compound	space group	system	theory	remark	principal ¹⁷⁷Hf hyperfine value (smallest in size) [MHz]	principal ¹⁷⁷Hf hyperfine value (middle in size) [MHz]	principal ¹⁷⁷Hf hyperfine value (largest in size) [MHz]
ordered Hf<sub>0.5</sub>Zr<sub>0.5</sub>O<sub>2</sub>	No. 7	defect pair of Si substituting for Hf and Sr substituting for Hf, polar orthorhombic phase, Hf and Zr in alternate (001) planes, charge -1, spin 1/2, about C1 symmetry, nucleus: Hf with 7 O at 2.07 to 2.21 Å, 2.14 Å from the atom with the most spin	HSE06	this charge is never the stable one; the isotropic part lacks core polarization	-12.8	-13.3	-14.5
m-HfO<sub>2</sub>	-	defect pair of N substituting for O and S substituting for O, charge 0, spin 1/2, on the O site with 4 Hf at a mean 2.20 Å and the O site with 3 Hf at a mean 2.08 Å, about C1 symmetry, nucleus: Hf with 5 O at 2.06 to 2.25 Å, 1 N at 2.18 Å and 1 S at 2.59 Å, 2.18 Å from the atom with the most spin	HSE06	this charge is never the stable one; the isotropic part lacks core polarization	-14.4	-20.3	-20.6
β-Si<sub>3</sub>N<sub>4</sub>	-	defect pair of Hf substituting for Si and a N vacancy, charge -2, spin 1/2, on the N site with 3 Si at a mean 1.74 Å, about Cs symmetry, nucleus: Hf with 3 N at 2.06 to 2.07 Å, part of the defect and with the most spin	HSE06	hardly checked against measurements for such a metal; the orbital term is left out, and may be large; the isotropic part lacks core polarization	-15.0	23.0	-35.2